DFT results

| formula | symmetry | theory | CIELAB lightness | a* | CIE 1976 b* coordinate | chroma C* |
|---|---|---|---|---|---|---|
| CoNi3Ge4 | Pm, monoclinic | DFT-r2SCAN | 77 | 0.00 | 5 | 5 |
| NdNiC2 | Amm2, orthorhombic | DFT-r2SCAN | 67 | 2 | 1 | 3 |
| Ir2PtGe4 | C2/m, monoclinic | DFT-r2SCAN | 75 | -2 | 4 | 4 |
| SrNiPdIn5 | Imm2, orthorhombic | DFT-r2SCAN | 82 | -1 | 4 | 4 |
| PrZn2Al2 | I4/mmm, tetragonal | DFT-r2SCAN | 79 | 2 | -3 | 4 |
| Au8Si | I4/mmm, tetragonal | DFT-r2SCAN | 84 | 6 | 13 | 14 |
| AuZnGa | F-43m, cubic | DFT-r2SCAN | 90 | 0.00 | 20 | 20 |
| Sr2Pd3CuGa4 | P-4m2 | DFT-r2SCAN | 87 | -1 | 7 | 8 |